Computed values

| compound | symmetry | case | functional | remark | surface energy [J/m2] |
|---|---|---|---|---|---|
| Pb₆Se₅Te (010) surface | C2/m, #12 | 13.1 Å film | HSE | doubtful: it includes the strain energy of another functional's geometry | 0.28 |
| intermetallic Au₆AgSn₈ (10-11) surface | R-3, #148 | 13.1 Å film | HISS | doubtful: it includes the strain energy of another functional's geometry | 0.46 |
| intermetallic Nb₂Rh₅Pt₅ (100) surface | C2/m, #12 | 5.2 Å film | HSE | doubtful: it includes the strain energy of another functional's geometry | 2.30 |
| GdAlO₃ perovskite (100) surface | - | 8.0 Å film | GGA-PBEsol | - | 1.56 |
| BaNiGe₂ (barium nickel germanide) | R-3m, #166 | (10-10)-oriented surface, 11.7 Å film | GGA-PBEsol | - | 0.97 |
| intermetallic NbPd (100) surface | C2/m, #12 | 9.1 Å film | PET-MAD-S 1.6 (machine-learned potential) | - | 2.07 |
| intermetallic VZnGa₂ (100) surface | I-4m2, #119 | 7.3 Å film | GGA-PBEsol | doubtful: the cells may be in different spin or electronic states, so their differences needn't come from the stated change | 1.95 |
| Y2RhAl4Ge2 | I4/mmm | (101) surface, 8.1 Å film | r²SCAN | - | 1.44 |
| Ca₄AgCuN₂ (calcium silver copper nitride) | Amm2, #38 | (010)-oriented surface, 5.3 Å film | PET-OMAD-S (machine-learned potential) | - | 1.09 |
| MoRuGe (molybdenum ruthenium germanide) | P-6m2, #187 | (11-20)-oriented surface, 10.5 Å film | MACE-MPA-0 (machine-learned potential) | - | 2.10 |
| intermetallic V₂Ir₃Al (110) surface | P4/mmm, #123 | 5.9 Å film | HSEsol+SOC | doubtful: it includes the strain energy of another functional's geometry | 3.17 |
| InSn₃Se₄ (indium tin selenide) | P4/mmm, #123 | (110)-oriented surface, 11.8 Å film | GGA-PBEsol | - | 0.23 |